Calculated properties

compound	space group	case	functional	remark	result	lab value
Ni2AgIn2	-	(11-20) film, about 9 Å thick, with Co for the outermost Ag	DFT (PBEsol)	-	work function 4.50 eV	-
CaAg2GaS4	I-42m, tetragonal	(100) surface, 10.2 Å slab	DFT (r2SCAN)	-	surface energy 0.44 J/m2	-
Ca3Sc2HfAs6	C2/m, monoclinic	(010) surface, 5.9 Å slab	hybrid DFT (HSE06)	-	computed band gap 0.00 eV	-
Ba2TaRuO6	P4/mmm, tetragonal	N on the O site (next to 2 Ta), 1 out of 24	PBEsol+DMFT	-	largest lasting moment of a d shell in the paramagnet 0.695 μB; largest instantaneous moment of a d shell 1.467 μB	-
Cr2Te2BrI	-	two-dimensional crystal	hybrid DFT (HSE06)	doubtful	work function 5.73 eV	-
HfZrTa2Sn2	Fmm2, orthorhombic	-	DFT (PBEsol)	-	density of states within about 0.4 eV of the Fermi level 0.557 states/eV per atom; shear modulus (Hill average) 41.69 GPa; Young's modulus (Hill average) 114.0 GPa; Poisson's ratio (Hill average) 0.367; longitudinal speed of sound in a polycrystal 4.110 km/s; transverse speed of sound in a polycrystal 1.885 km/s	-
La2RhPt3Si4	P-4m2	Ni substituting for Si (site 3 of 3), 6.25% Ni	DFT (r2SCAN)	doubtful: the average over energy may be far from the value at the Fermi level itself, and can even change the other way	density of states within about 0.4 eV of the Fermi level 0.482 states/eV per atom	-
Np2Ni2In	P4/mbm, tetragonal	(100) surface, 3.5 Å slab	DFT (r2SCAN)	not the ground state	work function 2.69 eV	-
Tb2O3	P-3m1	-	PBEsol+U	-	largest spin moment on one atom 5.890 μB	-
LuPdAs	P31m, trigonal	Au on the Pd site, 1 out of 9	WC	doubtful: it includes the strain energy of another functional's geometry	substitution energy 1.12 eV	-
Zr6NbMoC8	C2/m, monoclinic	neutral Nb-on-Zr antisite defect (site 3 of 3), 48-atom host supercell	hybrid DFT (HSE06)	-	density of states within about 0.4 eV of the Fermi level 0.185 states/eV per atom	-
La2Se3	P21/m	(100) surface, 8.2 Å film	hybrid DFT (HSE06)	-	computed band gap 2.11 eV	bulk La2Se3 (I-43d): band gap 2.3 eV
HfWMo2Si8	Cmmm, orthorhombic	neutral Si-site vacancy (next to 2 Hf, 1 Mo, 9 Si and 2 W), 24-atom host supercell	BLYP	doubtful: a label or description may not fit the structure that was computed	density of states within about 0.4 eV of the Fermi level 0.379 states/eV per atom	-
CdZnGeO4	Cm, monoclinic	N on the O site (site 4 of 8), N doping level: 4.17%	AM05	-	net spin moment of the cell 1 μB; largest spin moment on one atom 0.566 μB	-
Y3Pd2Al	P4/mmm, tetragonal	-	DFT (r2SCAN)	-	density of states within about 0.2 eV of the Fermi level 0.565 states/eV per atom	-
Ti3IrCo2	P4/mmm	Pd substituting for Co, 1 in 8	PET-OMat-S (machine-learned potential)	-	substitution energy 0.13 eV	-